Computed values

1. tetragonal CoRb2F4 (I4/mmm): DFT-r2SCAN magnetization M 0.00 μB/atom
2. orthorhombic Pb7GeO16 (Immm): DFT-r2SCAN magnetization M 0.00 μB/atom